Computed values

HSE06 + spin-orbit coupling predicts that holes in InAlN2 in I-42d has a Seebeck coefficient at 300 K and a carrier concentration of 1e+18 cm⁻³ of 589 uV/K, a Seebeck coefficient at 300 K and a carrier concentration of 1e+19 cm⁻³ of 396 uV/K, a Seebeck coefficient at 300 K and a carrier concentration of 1e+20 cm⁻³ of 232 uV/K and a Seebeck coefficient at 300 K and a carrier concentration of 1e+21 cm⁻³ of 117 uV/K.
HSE06 + spin-orbit coupling predicts that holes in the valence band of Sb₂TeSe₂ in R3m has a Seebeck coefficient at 300 K and a carrier concentration of 1e+18 cm⁻³ of 320 uV/K, a Seebeck coefficient at 300 K and a carrier concentration of 1e+19 cm⁻³ of 167 uV/K, a Seebeck coefficient at 300 K and a carrier concentration of 1e+20 cm⁻³ of 138 uV/K and a Seebeck coefficient at 300 K and a carrier concentration of 1e+21 cm⁻³ of 38 uV/K.